Within PW6B95-D3(BJ)//ωB97X-D3(BJ), the gas-phase formation of CH3N(CH3)SiH2SiHCl2 and H2 from SiH3N(CH3)2 and SiH2Cl2 by silylation (remark: not checked against measurements) is found to have a 298 K reaction enthalpy of 5.3 kJ mol⁻¹.